First-principles data

crystal & symmetry & case & theory & remark & result & experiment \\
\hline
vanadium(V) oxyfluoride & No. 14 & - & LDA & - & directional harmonic mean hole mass ⟨1/m$_{h}$*⟩⁻¹ 6.189 mₑ & - \\
ScB6N7 & Fmm2 & on the lattice of AlB6N7 & r2SCAN+D3(BJ) & - & directional harmonic mean hole mass ⟨1/m$_{h}$*⟩⁻¹ 1.302 mₑ & - \\
GeBi$_{3}$SbS$_{7}$ & No. 156 & - & rVV10 & - & directional harmonic mean hole mass ⟨1/m$_{h}$*⟩⁻¹ 0.398 mₑ & - \\
indium phosphide & No. 166 & P = 12 GPa & PBEsol+D3 & doubtful: the gap is so narrow that the bands may be inverted & directional harmonic mean hole mass ⟨1/m$_{h}$*⟩⁻¹ 0.223 mₑ & InP (F-43m) at ambient pressure: hole mass = 0.4 m_e (298 K) \\
iron trigallide & No. 136 & - & vdW-DF-cx & - & directional harmonic mean hole mass ⟨1/m$_{h}$*⟩⁻¹ 1.270 mₑ & - \\
ordered In$_{0.75}$Ga$_{0.25}$P & No. 25 & +3% (001) biaxial strain & PBEsol & - & directional harmonic mean hole mass ⟨1/m$_{h}$*⟩⁻¹ 0.113 mₑ; ΔE vs. the undeformed cell 12.26 meV atom⁻¹; average in-plane stress (σ$_{xx}$ + σ$_{yy}$)/2 (tensile > 0) 2.677 GPa & - \\
Cd$_{2}$ZnF$_{6}$ & No. 71 & P = 6 GPa & GLLB-SC & doubtful & directional harmonic mean hole mass ⟨1/m$_{h}$*⟩⁻¹ 3.243 mₑ & - \\
ordered Si$_{0.5}$Ge$_{0.5}$ & No. 51 & - & PBE & doubtful: the gap is so narrow that the bands may be inverted & directional harmonic mean hole mass ⟨1/m$_{h}$*⟩⁻¹ 0.126 mₑ & - \\
CaZn5O6 & Cm & - & BLYP & doubtful & directional harmonic mean hole mass ⟨1/m$_{h}$*⟩⁻¹ 0.768 mₑ & - \\
Ag2YInTe4 & I-4 & - & revPBE & doubtful & directional harmonic mean hole mass ⟨1/m$_{h}$*⟩⁻¹ 0.702 mₑ & - \\
15R-zinc sulphide & No. 160 & -3.6% strain along the [11$\bar{2}$0] axis, no transverse cell relaxation & PBEsol & - & directional harmonic mean hole mass ⟨1/m$_{h}$*⟩⁻¹ 0.426 mₑ; ΔE vs. the undeformed cell 11.04 meV atom⁻¹; uniaxial stress σ (positive in tension) -4.936 GPa & unstrained ZnS (phase not stated): hole mass = 0.58 m_e (300 K, zincblende and wurtzite not distinguished) \\
cubic potassium borohydride & No. 216 & [110] axis strained uniaxially by +2% & r²SCAN & - & directional harmonic mean hole mass ⟨1/m$_{h}$*⟩⁻¹ 1.570 mₑ; ΔE vs. the undeformed cell 0.265 meV atom⁻¹; uniaxial stress σ (positive in tension) 0.459 GPa & - \\
Sr$_{2}$TiSnO$_{6}$ & No. 123 & P = 4 GPa & PBEsol & doubtful & directional harmonic mean hole mass ⟨1/m$_{h}$*⟩⁻¹ 1.060 mₑ & - \\
ordered Sb$_{2}$Se$_{2.5}$S$_{0.5}$ & - & two-dimensional (2D) nanosheet, uniaxial ΔL/L$_{0}$ = -0.8% along the in-plane direction orthogonal to a shortest lattice vector & PBEsol & doubtful & directional harmonic mean hole mass ⟨1/m$_{h}$*⟩⁻¹ 0.894 mₑ & - \\
ScGa$_{2}$AlO$_{6}$ & No. 146 & - & PBE & - & directional harmonic mean hole mass ⟨1/m$_{h}$*⟩⁻¹ 2.140 mₑ; modulus of rigidity (Hill average) 89.24 GPa; modulus of elasticity (Hill average) 232.1 GPa; elastic modulus C$_{11}$ 343.2 GPa; elastic modulus C$_{12}$ 155.2 GPa & - \\
HfSnO4 & P-4m2 & - & r²SCAN & - & directional harmonic mean hole mass ⟨1/m$_{h}$*⟩⁻¹ 1.691 mₑ & - \\
CsCdClI$_{2}$ & No. 47 & -0.5% (010) biaxial strain & PBE & doubtful & directional harmonic mean hole mass ⟨1/m$_{h}$*⟩⁻¹ 0.610 mₑ & - \\
GaAlPAs & Pmm2 & -1.6% uniaxial strain along [010] & rSCAN & - & directional harmonic mean hole mass ⟨1/m$_{h}$*⟩⁻¹ 0.245 mₑ; ΔE vs. the undeformed cell 2.354 meV atom⁻¹; uniaxial stress σ (positive in tension) -2.187 GPa & - \\
ordered BeSe$_{0.25}$S$_{0.75}$ & No. 215 & - & SCAN & - & directional harmonic mean hole mass ⟨1/m$_{h}$*⟩⁻¹ 0.435 mₑ & - \\
α-quartz silica & - & - & GLLB-SC & doubtful & directional harmonic mean hole mass ⟨1/m$_{h}$*⟩⁻¹ 3.678 mₑ & - \\
YInGeSiO$_{7}$ & No. 1 & - & PBE & doubtful & directional harmonic mean hole mass ⟨1/m$_{h}$*⟩⁻¹ 2.055 mₑ & - \\
MgCl2 & P42/mnm & - & PBE & - & directional harmonic mean hole mass ⟨1/m$_{h}$*⟩⁻¹ 1.587 mₑ & - \\
Cu2HgBr4 & I-42m & - & GFN1-xTB (tight binding) & doubtful & directional harmonic mean hole mass ⟨1/m$_{h}$*⟩⁻¹ 4.479 mₑ & - \\
ordered GeSe$_{0.5}$Te$_{0.5}$ & No. 31 & shear strain of +1.12% between the [001] and [010] directions & r²SCAN & - & directional harmonic mean hole mass ⟨1/m$_{h}$*⟩⁻¹ 0.205 mₑ & - \\